At the rev-vdW-DF2 level, adsorbed MoOCl₄ on the distorted bare c-TaN(100) surface (adsorbed as the whole molecule, 0.65 per square nanometre) (remark: partly dissociated, with a bond stretched by over 18%; the thin slab distorts; the surface is metastable, as it has a lower form; at best metastable, as a reacted form is lower in r2SCAN+rVV10) shows a shortest bond from adsorbate O to surface Ta of 1.87 Å.